Simulation summary

When a (0001) slab of trigonal yttrium trifluoride (YF₃) (space group P3̄c1) is calculated with r2SCAN, the γ_surf is 0.62 J/m^2. When the orthorhombic NbZrLiN₃ (001) surface (space group Cmcm) is calculated with PBEsol, the γ_surf is 1.26 J/m^2. We ran r2SCAN on monoclinic AlAgP₂S₆ (space group C2) and found that its crystallographic density D_x is 3.03 g/cc, its energy relative to competing phases is -11 meV per atom and its cohesive energy per atom is 3.63 eV/atom. When the rhombohedral Cu₂ZrScAs₃ (0001) surface (space group R3m) is calculated with r2SCAN, the ΔE_OH* (r2SCAN) is 0.93 eV.